Computed values

tetragonal Fe₇Ga (space group No. 139) was studied in AM05 (remark: doubtful: it includes the strain energy of another functional's geometry), where its formation energy equals 0.0 eV per atom. tetragonal CaTiPd₂ (space group No. 123) was studied in DFT-PBEsol (remark: doubtful), where its mean Fermi velocity equals 3.164 10⁵ m/s. In6ZnGeN8 (space group P-42m) was studied in PET-OMAD-S (machine-learned potential), where its elastic constant C44 equals 80.61 GPa, its Poisson's ratio (Hill average) equals 0.318, its longitudinal speed of sound in a polycrystal equals 5.623 km/s, its transverse speed of sound in a polycrystal equals 2.902 km/s and its elastic Debye temperature equals 397.2 K. monoclinic K₂CoF₂Br₂ (space group No. 12) was studied in DFT-r2SCAN, where its largest spin moment on one atom equals 2.557 μB. InAlPSb (space group Pmm2) was studied in PET-OMat-S (machine-learned potential), where its formation energy equals -0.2 eV per atom. trigonal K₃Ta₂BiO₉ (space group No. 164) (+2.25% biaxial strain parallel to (0001), zero out-of-plane strain) was studied in MACE-MPA-0 (machine-learned potential) (remark: without LO-TO splitting), where its highest zone-center phonon frequency equals 749 cm⁻¹. trigonal ZrP₂O₆F₂ (space group No. 164) ((0001) plane strained biaxially by +2%) was studied in B3LYP, where its calculated band gap equals 6.0 eV. Within MACE-MPA-0 (machine-learned potential), hexagonal AlB₂ (space group No. 191) (+0.5% uniaxial deformation along [0001]) is found to have an energy relative to the unstrained cell of 0.177 meV/atom and a uniaxial stress, positive in tension of 1.371 GPa. Within DFT-PBEsol, BaSrAg (space group I4mm) is found to have a formation energy of -0.2 eV per atom. Within PET-OMat-S (machine-learned potential), monoclinic LiHSe (space group No. 9) (-1.6% uniaxial deformation along [001]) (remark: without LO-TO splitting) is found to have a highest zone-center phonon frequency of 2299 cm⁻¹. Within DFT-r2SCAN, hexagonal Ag₄Pt₂GaSi (space group No. 187) is found to have a density of 11.06 g/cm³, a mean distance to the nearest neighbour of 2.630 Å, a lattice constant a of 4.231 Å, a lattice constant c of 8.909 Å and a mean distance from the Ag site to its 11 nearest neighbours of 2.883 Å. rhombohedral PdPtF₆ (space group No. 148) (+1% [0001] uniaxial strain, lateral dimensions fixed) was studied in PBEsol+DMFT, where its calculated band gap equals 2.2 eV. Within r2SCAN+D3(BJ), As4S3O (space group P1) is found to have a mean electron effective mass of 0.49 electron masses. Within BEEF-vdW, HfZrTiSe6 (space group P312) (at 0.5 GPa) (remark: doubtful: the gap is so narrow that the bands may be crossed or inverted) is found to have a calculated band gap of 0.1 eV. Within r2SCAN+D4, Ba3Au2Zn2As4 (space group P-3m1) is found to have a volume of 26 Å³ per atom. Within DFT-r2SCAN, cubic CoPdSi (space group No. 216) is found to have an electron-phonon coupling constant λ of 0.148 and an electrons' mean free path at 300 K of 18.11 nm.